Simulation summary

1. CO adsorbed on Si-terminated C54 TiSi₂(111) with 13.2 × 10¹⁴ atoms/cm² of predeposited Si, supercell area of 1.36 nm²: rev-vdW-DF2 (remark: this method missed its lab check on clean surfaces; the surface itself rearranges; the search may have missed a lower arrangement of the layer) adsorption energy ΔE_ads (exothermic negative) -0.87 eV, change in adsorption energy relative to the clean surface (positive = weaker binding) 0.47 eV
2. HI on H-precovered Ru(0001) at one monolayer, H in fcc hollows, non-dissociative adsorption, θ = 0.99 nm⁻²: rev-vdW-DF2 (remark: not checked against measurements) adsorbate binding energy E_b (more negative = stronger binding) -0.22 eV
3. 4-methylamino-3-penten-2-one adsorbed on hydroxylated α-Al2O3(0001), with 15.3 bridging OH per nm², coverage 0.73 per nm², intact: RPBE-D3//r2SCAN+rVV10 (remark: not checked against measurements) adsorbate binding energy E_b (more negative = stronger binding) -0.98 eV
4. Zr(NMe2)4 adsorbed on Si(100)-(2×1), with one OH and one H on each dimer, and every OH on the same side of the row, non-dissociative adsorption, θ = 0.85 nm⁻²: HSE06-D3//r2SCAN+rVV10 (remark: not checked against measurements; at best metastable, as a reacted form is lower in r2SCAN+rVV10) adsorbate binding energy E_b (more negative = stronger binding) -1.32 eV
5. SF₆ adsorbed on the hydroxylated monoclinic HfO₂ (-111) surface (2.3 terminal OH/nm² and 2.3 bridging OH/nm²), non-dissociative adsorption, θ = 0.76 nm⁻²: rev-vdW-DF2//r2SCAN+rVV10 (remark: not checked against measurements) adsorbate binding energy E_b (more negative = stronger binding) -0.29 eV
6. SiCl4 adsorbed on fluorinated anatase TiO2(001), with 4.7 terminal F per nm², coverage 0.78 per nm², intact: r2SCAN+rVV10 (remark: not checked against measurements; the real surface's reconstruction is left out) adsorbate binding energy E_b (more negative = stronger binding) -1.03 eV
7. SiMe3(NMe2) adsorbed on bare GaN(10-10), non-dissociative adsorption, θ = 1.01 nm⁻²: ωB97M-V//r2SCAN+rVV10 (remark: not checked against measurements; at best metastable, as a reacted form is lower in r2SCAN+rVV10) adsorbate binding energy E_b (more negative = stronger binding) -1.85 eV
8. HfF₄ adsorbed on the α-cristobalite SiO₂ (101) surface (4.9 single silanols nm⁻²), non-dissociative adsorption, θ = 0.61 nm⁻²: RPBE-D3//r2SCAN+rVV10 (remark: the same calculation in r2SCAN+rVV10 missed its lab check) adsorbate binding energy E_b (more negative = stronger binding) -1.03 eV
9. SiH2Cl2 adsorbed on Rh(211): optB88-vdW//rev-vdW-DF2 (remark: the same calculation in rev-vdW-DF2 missed its lab check) adsorption energy ΔE_ads (exothermic negative) -0.92 eV, formation energy w.r.t. HCl(g) + SiH₄(g) + H₂(g) -2.57 eV
10. atomic H adsorbed on bare TiC(100), coverage 0.82 per nm²: RPBE (remark: the same calculation in r2SCAN+rVV10 missed its lab check) adsorbate binding energy E_b (more negative = stronger binding) -2.63 eV, adsorption energy with respect to 1/2 H₂(g) -0.34 eV
11. AlH2(iPr-amd) adsorbed on Al/Ni-terminated NiAl(110), iPr-amd: N,N'-diisopropylacetamidinate: rev-vdW-DF2 (remark: this method missed its lab check) adsorption energy ΔE_ads (exothermic negative) -2.29 eV, ΔE_f [Al(s), CH₄(g), NH₃(g), H₂(g) reference] 3.93 eV
12. atomic O adsorbed on hydroxylated hexagonal La2O3(0001), with 10.0 OH per nm², θ = 0.83 nm⁻²: r2SCAN+rVV10 (remark: not checked against measurements; one of several forms of this termination; the surface is metastable, as it has a lower form; a bond of the surface opens) adsorbate binding energy E_b (more negative = stronger binding) -1.60 eV, adsorption energy with respect to 1/2 O₂(g) 1.23 eV